Crystal; Symmetry; Case; Method; Calculated band-gap energy [eV]; measured
KSrRhF₆; P312; (11-20)-plane biaxial strain: +0.5%; DFT-LDA; 1.85; -
CsCl-type TiIr; -; -; HISS; 0.00; TiIr (phase not stated): band gap 0 eV (a metal, no gap)
fluorite-type CoSi2; Fm-3m; +6.75% shear strain between [110] and [001]; HSE06 hybrid DFT; 0.00; -
MgGa₄As₄Se; R3m; in the unit cell of MgAl₄As₄Se; HSE06 hybrid DFT; 1.11; -
Hg2Tl4Cl3F; C222; -; HSE06 hybrid DFT; 2.79; -
Ba2CuAg; R3m; -; HSE06 hybrid DFT; 0.00; -
KInCl₄; I4₁/a; -; DFT (PBEsol); 3.48; -
ordered KBr₀.₅I₀.₅; R-3m; -; optB88-vdW; 3.91; -
Nb₆Cr; C2/m; -; HSE12s; 0.00; -
SrMg₂P₂O₈; R-3; in the unit cell of BaMg₂P₂O₈; HSE06 hybrid DFT; 7.04; -
CoNi2Ga3; P4/mmm; at 2 GPa; AM05; 0.00; -
YCuIn; C2/m; -; HSE06 hybrid DFT; 0.00; -
InGa2P3; P63mc; -; r2SCAN0; 2.61; -
gamma-TiAl; -; -2% strain applied along the [001] axis; DFT (PBEsol); 0.00; unstrained TiAl (phase not stated): band gap 0 eV (metallic, no gap)
Cd₂AsI; I-42d; -; HSE06 hybrid DFT; 1.46; -
PdAg₅; Cmmm; (100)-plane biaxial strain: +2.4%; DFT (PBEsol); 0.00; -
HfNbFe; Imma; -; HSE06 hybrid DFT; 0.00; -
Bi₂GeS; I-42d; -; PBEsol+D3(BJ); 0.00; -
RbZnAs; P4/nmm; -; r2SCAN meta-GGA; 0.16; -
ordered Ga₀.₂Al₀.₈As; Imm2; -; HSE06 hybrid DFT; 2.09; -
ScBiO3; R-3; -; HSE06 hybrid DFT; 3.42; -
BiSb₃S₄Te₂; Cm; -; GW (G0W0@r2SCAN); 0.93; -
ZrCuGa; F-43m; -; HSE06 hybrid DFT; 0.00; -
Y₂RuNiZn; Imm2; +2% (001) biaxial strain, out-of-plane dimension fixed; HSE06 hybrid DFT; 0.00; -
RbLi₂ScAs₂; P-3m1; -; HSE06 hybrid DFT; 1.48; -
SO₂; P1; at a pressure of 1 GPa; HSE06+D3; 4.28; -
Hf3Ag2AuZn6; Immm; -; DFT-LDA; 0.00; -
YAu₂Cd; Fm-3m; -; r2SCAN+SOC; 0.00; -
Ba₂HFI₂; P-4m2; -; HSE06 hybrid DFT; 4.57; -
ordered SrPb₂Te₂.₅S₀.₅; C2/m; -; HSE06 hybrid DFT; 1.69; -
TaRuN₂; P321; -; HSE06 hybrid DFT; 0.00; -
Sn₇S₂SeTe₄; R3m; -; HSE06 hybrid DFT; 0.32; -